DFT results

hydroxylated hexagonal La2O3(0001) surface at a coverage of 10.0 OH nm⁻², S atom (in SH; bonded to H, and to La of the surface; accepting 5 H bonds from O) of reacted H2S (split into SH (on La) and H (on O)), at a coverage of 0.83/nm² / r2SCAN+rVV10 (remark: one of several forms of this termination; the surface is metastable, as it has a lower form; other products may be lower) / sulfur–hydrogen bond length 1.34 Å / adsorbate–substrate bond distance d(S–La) 3.17 Å / length of the shortest hydrogen bond accepted from O (H to acceptor) 2.35 Å / height relative to the topmost heavy atom of the surface before adsorption 1.4 Å
zinc-blende ZnS(110) with a monolayer of H2S (one per top-layer Zn) that is one-third dissociated to SH and H, surface S atom (bonded to H and Zn; accepting an H bond from N, donating an H bond to S; level with the adsorbate-free surface's top heavy atom) beside reacted SiMe3(NMe2) (turned into C5H16NSi (with H from the slab, with no bond to the surface)), at a coverage of 0.82/nm² / r2SCAN+rVV10 (remark: the surface is metastable, as it has a lower form; other products may be lower) / sulfur–hydrogen bond length 1.35 Å / sulfur–zinc bond length 2.29 Å / H···S distance as donor D in D–H···S 2.49 Å / length of the hydrogen bond accepted from nitrogen, measured between H and the acceptor 2.01 Å